1. Ni3In2Sb (P6/mmm): HISS density of states within about 0.2 eV of the Fermi level 0.393 states/eV per atom
2. TaCo2Ni (P4/mmm): MACE-MPA-0 (machine-learned potential) shear modulus (Hill average) 132.1 GPa, Young's modulus (Hill average) 337.7 GPa, elastic constant C11 395.6 GPa, elastic constant C12 166.8 GPa, elastic constant C13 197.6 GPa, elastic constant C33 367.1 GPa
3. Mg2SiO4 (P-3m1): DD-RSH-CAM calculated band gap 9.07 eV [measured: Mg2SiO4 (forsterite, olivine, Pnma): band gap = 8.8 eV (approximate)]
4. Zr8Ni3Ge (P422): PBEsol elastic constant C33 148.9 GPa, elastic constant C44 21.46 GPa, Poisson's ratio (Hill average) 0.428, longitudinal speed of sound in a polycrystal 4.536 km/s, transverse speed of sound in a polycrystal 1.609 km/s, elastic Debye temperature 207.1 K